Computed values

According to HSE06 ΔSCF on r2SCAN+rVV10 geometries, a surface C atom (bonded to 3 H, and to S of the adsorbate; 1.0 Å below the adsorbate-free surface's top heavy atom) beside reacted SF4 (split into CH3F3S (with CH3 from the slab, with no bond to the surface) and F (on Si)) on α-cristobalite SiO2(101) slab terminated by 2.4 Me3SiO and 2.4 OH groups per nm² of surface (coverage 0.61 per nm²) (remark: its lab check passed, but had no case like this; one of several forms of this termination; other products may be lower) has a core-level C 1s binding energy (from the vacuum level of the adsorbate-free surface, calibrated to one measured line) of 290.53 eV.

At the LAK on r2SCAN geometries level, an O atom (bonded to 1 In and 2 Zn; to 1 In and 3 Zn without the defect; 3.52 Å from the defect) at an O vacancy (charge +2; the missing O was bonded to 1 In and 3 Zn; nearest metals Zn at 2.2 Å, In at 2.3 Å, Zn at 2.3 Å, Zn at 2.5 Å and Zn at 3.3 Å) in a-InZnO (In:Zn = 1:5) (remark: such values missed their lab check; a learned potential made the glass) shows a quadrupole coupling C_Q of ¹⁷O of -5.37 MHz.

At the r2SCAN ΔSCF level, antisite P on the In sublattice adjacent to an interstitial H atom (P_In–H_i) in zinc-blende InP (charge +1, atom: P with 1 H at 1.43 Å, 3 In at 2.56 Å and 1 P at 3.25 Å, 1.4 Å from the defect) (remark: such values missed their lab check, which had only other elements; one k-point can split like atoms by about 0.3 eV) shows a core-level P 2p binding-energy shift (relative to the perfect crystal) of 0.48 eV, an initial-state part of the P 2p shift (relative to the perfect crystal) of 0.17 eV and a final-state (screening) part of the P 2p shift (relative to the perfect crystal) of 0.31 eV.

At the r²SCAN level, an O atom (bonded to 2 In and 2 Zn; 3.39 Å from the defect) at an O vacancy (charge 0; the missing O was bonded to 1 In and 2 Zn; nearest metals In at 1.3 Å, Zn at 1.7 Å, Zn at 2.7 Å, Zn at 2.8 Å and Zn at 3.2 Å) in In-Ga-Zn oxide (amorphous, 5:1:6 metal atomic ratio) (remark: not checked against measurements; a learned potential made the glass; includes a lasting rearrangement of the glass; with the core hole its sign may differ) shows an initial-state O 1s binding-energy shift (relative to its element's mean in the defect-free film) of 0.15 eV and an initial-state O 1s binding-energy shift (relative to the same atom without the defect) of 0.11 eV.